## thermal ALD of MoSi2 on the Si-terminated MoSi2(112) surface of the tetragonal phase, with Mo(N(CH3)2)4 as the first and SiH4 as the second reactant, doses: 10 Pa for 2 s then 100 Pa for 10 s, with 5 s purges
a mean-field microkinetic model on optB88-vdW//rev-vdW-DF2 (worse than guessing on published processes) results
remark: this model missed its lab check; growth from the precursor alone may be false; the model has no sink for the precursor's carbon, so any that stays limits growth; unlimited, CVD-like growth from an endless supply of gas, off the film's composition, with solid Mo2C favoured
net Mo GPC at 400 °C: 6000 atoms/nm²

## gas-phase conversion of Ta(CH3O)5 to Ta(CH3O)4(SiH3) via silylation by SiH4 with release of CH3OH
ωB97M-V//ωB97X-D3(BJ) results
remark: not checked against measurements
reaction enthalpy ΔH_r (298 K): 129.6 kJ mol⁻¹
reaction Gibbs free energy (T = 100 °C, p = 1 bar): 120.0 kJ mol⁻¹
reaction Gibbs free energy (T = 200 °C, p = 1 bar): 117.4 kJ mol⁻¹
reaction Gibbs free energy (T = 300 °C, p = 1 bar): 114.8 kJ mol⁻¹
reaction Gibbs free energy (T = 400 °C, p = 1 bar): 112.2 kJ mol⁻¹

## self-standing CeO2(100) film of 4 cationic layers derived from the bulk Fm-3m fluorite structure, bare
LDA on r2SCAN+rVV10 geometries results
remark: not checked against measurements
surface energy γ (mean of both faces): 1.9 J m-2
energy relative to bulk cubic fluorite (Fm-3m): 866.2 meV per cation
magnitude of the vacuum-level offset between the two faces: 0.01 eV

## monoclinic ZrO2 (P21/c), Sc on Zr's site next to a vacancy of O, in its lowest form at each charge
DD-r2SCAN results
remark: its two charges lie on unlike sites or axes; not checked against measurements
(+1/0) level relative to the valence band maximum: 4.35 eV
linear pressure coefficient of ε(+1/0) − E_VBM: 3 meV/GPa
d(E_C − E_T)/dp, +1/0 level: -1 meV/GPa

## transition state of the gas-phase silylation Ir(acac)(cod) + SiH2Cl2 → Ir(SiHCl2)(cod) + Hacac, singlet path, step 2 of 2; Hacac: acetylacetone (enol), acac: acetylacetonate, cod: 1,5-cyclooctadiene
ωB97X-D3(BJ) results
r(Ir–O) of the scissile bond: 2.02 Å
Ir–O Mayer BO (bond cleaved in the reaction): 0.58
r(H–Si) of the scissile bond: 2.61 Å
H–Si Mayer BO (bond cleaved in the reaction): 0.06
r(Ir–Si) for the bond made in the reaction: 2.30 Å
Mayer bond order for the iridium–silicon bond established in the course of the reaction: 0.91

## Si–Si acid hydrolysis of SiH2(OH)-SiH3 (silicon cluster model, aqueous, with H3O⁺), 3 further explicit waters, etchant at 1 mol/L, direct path with no adduct
DLPNO-CCSD(T)/CBS//B3LYP-D4 plus ωB97M-V/SMD solvation results
remark: this method missed its lab check; probably too high, as the hydronium must stay beside the bond
ΔG‡ at 25 °C (maximum rise in G from the reactants or any prior minimum): 163.3 kJ mol⁻¹
log10 of the Eyring rate constant per bond (s⁻¹) at 25 °C and 1 M etchant: -15.8

## unmodified platinum (111), ordered monolayer of the carboxylic acid C8H8O2 (R-COOH → RCOO* + ½ H2, R = benzyl), 3.75 molecules per nm², 1 per cell
rev-vdW-DF2 results
remark: this kind of calculation missed its lab check
monolayer height, measured from the uncoated surface's highest atom to the molecules' highest atom with H omitted: 6.5 Å

## interstitial H near the interface of amorphous Al2O3 on SnO(001), 5.3 Å into the SnO from interface 2, bonded to 1 O at charge +1, bonded to 2 Sn at charge -1
HSE06+D3(BJ) results
remark: one site in one model; one charge is only metastable; this method missed its lab check
(+1/-1) charge transition level above the a-Al2O3 VBM: 3.77 eV
trap depth below the conduction band of amorphous Al2O3, +1/-1 transition: 1.67 eV

## 4H-SiC (11-20), clean, C atom (in C2H5Zn; bonded to 2 H, C and Zn, and to Si of the surface) of reacted ZnEt2 (split into C2H5Zn (on C and Si) and C2H5 (on Si)), coverage 0.93 per nm²
HSE06 ΔSCF on r2SCAN+rVV10 geometries results
remark: its lab check passed, but had no case like this; other products may be lower
C 1s BE (vs. E_vac of the adsorbate-free surface, one-point calibration to experiment): 290.01 eV
C 1s core-level shift with respect to the substrate line: 2.11 eV

## the aqueous cleavage of the Si-N bond of Si(NH2)2(OH)-NHSiH3 (a cluster model of silicon nitride) by HF2⁻, no further explicit waters, etchant at 1 mol/L, an alternative to the lowest path found, associative path
r2SCAN-D4/SMD//B3LYP-D4 results
remark: this method missed its lab check; with so few waters the barrier may be far off; ωB97M-V's Si-N barriers are far below those from measured etch rates
ΔG‡ at 25 °C (maximum rise in G from the reactants or any prior minimum): 91.5 kJ mol⁻¹

## Si(100)-(2×1), with one F on each dimer atom, etch step (*Si)2(*SiF)CF + F(g) → (*Si)(*SiF)CF2 + *Si• (F• breaking the C-Si back bond, from the C side; C in place of the reacting Si atom), 1.18 nm² cell
rev-vdW-DF2//r2SCAN+rVV10 results
remark: not checked against measurements
energy of the product relative to the separated reactants: -2.28 eV

## reaction MoHCp(CO)3* → MoHCp(CO)2* + CO* on Mo(110) precovered with 9.1 NH per nm², 1.75 nm² cell
rev-vdW-DF2 results
remark: this method missed its lab check on clean surfaces' barriers; an adsorbed state may be short-lived; it may split as it lands; the layer has a lower arrangement that the search missed
forward activation barrier from the adsorbed reactant: 0.29 eV

## gas-phase dissociative electron attachment e⁻ + Ti(tBu)(OMe)3 → Ti(tBu)(OMe)2 + OCH3⁻
B2GP-PLYP-D3(BJ)//ωB97X-D3(BJ) results
remark: not checked against measurements
thermodynamic threshold (T = 0 K): 3.19 eV

## Pca2₁ HfO2 with Sc on 6.25% and V on 6.25% of the cation sites, stress-free, one quasi-random Hf28Sc2V2O64 cell, single domain, axis 1 the long one and 3 along the polarization as counted from fluorite
hybrid DFT (HSE06) results
remark: not checked against measurements
e33: -1.78 C/m2
e31: -2.75 C/m2
e32: -1.86 C/m2
e15: -0.65 C/m2
e24: 0.36 C/m2

## Ru(0001), with a quarter layer of O in hcp hollows (2×2), band of the bend of CH bonded to two C and Ru (mixed with the C-C stretch of CH bonded to two C and Ru; the highest in wavenumber of 7 such; 2 modes per cell) at the reacting site after the step RuCp2 → Ru(C5H5)* + C5H5*, 1.0 nm² cell
r2SCAN+rVV10 results
remark: such values missed their lab check in r2SCAN+rVV10; the product may have lower forms
ω_harm (intensity-weighted mean): 1435 1/cm
harmonic freq. (deuterated, H → D): 1311 1/cm

## MoF6 adsorbed on the clean Al(111) surface, coverage 0.91 per nm², intact
rev-vdW-DF2 results
remark: the same calculation in r2SCAN+rVV10 missed its lab check; at best metastable, as a reacted form is lower in r2SCAN+rVV10
adsorption energy (negative if bound): -3.02 eV

## (001) facet of monoclinic-phase HfO2, fluorinated to 7.6 bridging F per nm², Si atom (bonded to 3 H and Si; 2.7 Å above the adsorbate-free surface's top heavy atom) of intact adsorbed Si2H6, coverage 0.95 per nm²
HSE06 ΔSCF on r2SCAN+rVV10 geometries results
remark: not checked against measurements; one of several forms of this termination; the surface is metastable, as it has a lower form
Si 2p3/2 BE shift (reference: Si attached to Si and 3 H in Si2H6 vapor): -0.51 eV

## wurtzite AlN (P63mc), Y on Al's site next to Y on Al's site, charge -1, spin 1/2, about Cs symmetry, nucleus: Al with 4 N at 1.82 to 1.91 Å, 3.13 Å from the atom with the most spin, mean of 2 alike
PBEsol on HSE06 geometries results
²⁷Al quadrupolar coupling constant: 4.52 MHz
integrated spin magnetization in the atom's Voronoi volume: 0.008 electrons

## transfer of one chlorine atom from CoCl2* to the surface, leaving CoCl*, on CoAl(110) (Al/Co-terminated, 5.5 preadsorbed C2H5/nm²), 0.91 nm² cell
optB88-vdW//rev-vdW-DF2 results
remark: the same calculation in rev-vdW-DF2 missed its lab check on clean surfaces' barriers; the program warned about an electronic state; the layer rearranges into a higher form than its reference, and a lower one may exist; the saddle has no imaginary mode on a rigid slab; the search may have missed a lower arrangement of the layer
reverse E_a relative to isolated adsorbed products: 1.12 eV

## clean (110)-oriented AlAs surface, reaction NH3(g) → NH2* + H* (dissociative adsorption; NH2 goes to the Al atom and H to the As atom) at two bonded surface atoms (bare Al and bare As), 1.36 nm² cell
HSE06-D3(BJ)//r2SCAN+rVV10 results
remark: not checked against measurements
E_ads before reaction (negative = bound): -1.79 eV
E(product) − E(separated reactants): -0.34 eV

## aqueous [Zr(C4H5NO4)(OH)2(H2O)2] complex, pentagonal bipyramidal, singlet, ligand bound by 1 amine N and 2 carboxyl O; ligand, in any protonation state: iminodiacetate
B3LYP-D4/C-PCM with no outer waters results
highest harmonic vibrational frequency: 3832 1/cm

## Sn substituting for Ru in amorphous Ru46W28N26, mean over sites
PBEsol on r2SCAN geometries results
remark: not checked against measurements; a learned potential made the glass; only 2 sites gave a value
substitution energy with bulk Sn and bulk Ru as reference states: 0.02 eV

## nickel adatom on magnesium (0001)
transition-state theory on RPBE with r2SCAN+rVV10's prefactor results
remark: the same calculation in r2SCAN+rVV10 missed its lab check on barriers; the adatom is metastable, as it's lower once it enters or rearranges the surface; only a scale, as the barrier is under 3 kT
rate constant k_hop(25 °C) per path, easiest direction: 2.1e+11 s⁻¹
rate constant k_hop(100 °C) per path, easiest direction: 3.5e+11 s⁻¹
rate constant k_hop(250 °C) per path, easiest direction: 6.1e+11 s⁻¹
rate constant k_hop(400 °C) per path, easiest direction: 8.4e+11 s⁻¹

## fluorinated hexagonal (wurtzite) ZnO(10-10) with a surface F density of 11.9 nm⁻², intact adsorbed EtSH, coverage 0.75 per nm²
r2SCAN on r2SCAN+rVV10 geometries results
remark: the surface is metastable, as it has a lower form; a bond of the surface opens
change in vacuum level on adsorption (after minus before): -1.12 eV

## [In(C3H2O4)3]³⁻ dissolved in water, octahedral, singlet, ligand bound by 6 carboxyl O; ligand, in any protonation state: malonate
B3LYP-D4/C-PCM with no outer waters results
shortest distance from In to a coordinated carboxyl O atom: 2.171 Å
longest In–O coordination bond length to a carboxyl donor atom: 2.178 Å

## Ga2O3 with an amorphous structure, O atom (bonded to 3 Ga; 2.53 Å from the defect) at interstitial H (charge -1; as H on metal; nearest metals Ga at 1.6 Å, Ga at 1.8 Å, Ga at 2.8 Å, Ga at 2.9 Å and Ga at 3.0 Å)
DFT (r2SCAN) results
remark: not checked against measurements; a learned potential made the glass; usually not the lowest form at this charge; without the cell's charged background, about 0.2 eV higher per unit of positive charge; with the core hole its sign may differ
initial-state O 1s core-level binding energy shift relative to the O average in the defect-free film: -0.50 eV
O 1s binding energy shift in the initial-state approximation, relative to the same atom without the defect: -0.22 eV

## ferroelectric orthorhombic (Pca2_1) Hf0.5Zr0.5O2(001) sandwiched between RuAl(110) electrodes under short-circuit conditions, 8 cation planes thick, ordered alloy, CsCl-type RuAl strained to fit the film, abrupt single-domain model, polarization counted from cubic fluorite, with 1/2 N added for each outermost cation at its top interface, polarized toward the top interface
PBEsol on r2SCAN+rVV10 geometries results
remark: not checked against measurements; includes any change in the interface's reconstruction
energy change on adding nitrogen to the stoichiometric interface from N2 at 0 K, no correction applied: -1.37 eV per N added

## ordered Hf0.5Zr0.5O2 (No. 7), substitutional Co impurity at the Hf site, polar orthorhombic phase, Hf and Zr in alternate (001) planes, charge -3, spin 1, about C1 symmetry, nucleus: Zr with 7 O at 1.97 to 2.29 Å, 3.15 Å from the atom with the most spin
PBEsol on HSE06 geometries results
remark: not checked against measurements
e²qQ/h (⁹¹Zr): -39.1 MHz

## C (Fd-3m), Hg on C's site, charge +1, spin 3/2, about Td symmetry, nucleus: Hg with 4 C at 1.94 Å, part of the defect, 1.94 Å from the atom with the most spin
r2SCAN on HSE06 geometries results
integrated spin magnetization in the atom's Voronoi volume: 0.364 electrons

## hydroxylated hexagonal La2O3(0001), with 10.0 OH per nm², surface O atom (bonded to 2 La, and to Si of the adsorbate; 0.1 Å above the adsorbate-free surface's top heavy atom) beside reacted SiCl4 (split into Cl3Si (on O) and Cl (on La)), coverage 0.83 per nm²
PBEsol ΔSCF on r2SCAN+rVV10 geometries results
remark: its lab check passed, but had no case like this; one of several forms of this termination; the surface is metastable, as it has a lower form; other products may be lower; a little less sure, as it converged slowly
O 1s BE (vs. E_vac of the adsorbate-free surface, one-point calibration to experiment): 534.35 eV

## SiO2(101) (α-cristobalite, 4.9 single silanols/nm²), band of the bend of OH bonded to Hf and Si (one mode per cell) at the reacting site before the step O-Hf(NEtMe)(OH)2* + H2O → O-Hf(OH)3* + HNEtMe (earlier: Hf(NEtMe)4 binds at O-H and loses NEtMe as HNEtMe, then H2O replaces the grafted group's NEtMe with OH, releasing HNEtMe (twice)), 1.6 nm² cell
rev-vdW-DF2 results
remark: not checked against measurements
IR intensity per cell from the dynamic dipole normal to the surface: 25 km/mol

## Zn2SnO4 (P4122) with 3.12% of the Zn atoms replaced by Al (7.7×10²⁰ cm⁻³), periodic array of neutral dopants, site beside 6 O, at the undoped r2SCAN lattice, no spin-orbit coupling
DFT (r2SCAN) results
remark: not checked against measurements
electron–dopant scattering potential (rms matrix element × cell volume) for states 0.63 Å⁻¹ apart and 1.11 eV from the band edge: 22 eV Å³